When the (211) L12 Pt3Sn surface is calculated with DFT (PBEsol), the work function is 5.0 eV.
We ran r2SCAN meta-GGA on Zr9C2N4 (P-3c1) and found that its bulk modulus is 197 GPa.
We ran r2SCAN meta-GGA on the (001) surface of KBa24Sb6I29 (C2/m) and found that its surface energy σ is 0.1 J/m2.
When CsO2Sc (P6_3/mmc, hexagonal) is calculated with r2SCAN meta-GGA, the modulus of elasticity in shear is 54 GPa and the elastic modulus is 139 GPa.